Computed values

[TaF2(OH)4]− in water, octahedral, singlet by ωB97M-V/SMD//B3LYP-D4 with no outer waters => HOMO eigenvalue -10.640 eV, LUMO eigenvalue (state may have diffuse character) 0.866 eV, gas-to-solution transfer energy (continuum solvent model) -301.8 kJ/mol, total dipole moment (COM origin) 7.47 D
[MoF7]− in water, capped octahedral, singlet by ωB97M-V/SMD//B3LYP-D4 with no outer waters => HOMO eigenvalue -12.963 eV, LUMO eigenvalue (state may have diffuse character) -2.240 eV, gas-to-solution transfer energy (continuum solvent model) -195.4 kJ/mol, total dipole moment (COM origin) 1.62 D
aqueous SO4²⁻, singlet; ligand, in any protonation state: sulfate by ωB97M-V/SMD//B3LYP-D4 with no outer waters => HOMO eigenvalue -9.054 eV, LUMO eigenvalue (state may have diffuse character) 1.174 eV, gas-to-solution transfer energy (continuum solvent model) -984.4 kJ/mol, total dipole moment (COM origin) 0.01 D
[Co(C3H2O4)(OH)(H2O)3]− in water, octahedral, quartet, ligand bound by 2 carboxyl O; ligand, in any protonation state: malonate by ωB97M-V/SMD//B3LYP-D4 with no outer waters => HOMO eigenvalue -9.114 eV, LUMO eigenvalue (state may have diffuse character) 0.656 eV, gas-to-solution transfer energy (continuum solvent model) -388.4 kJ/mol, total dipole moment (COM origin) 17.29 D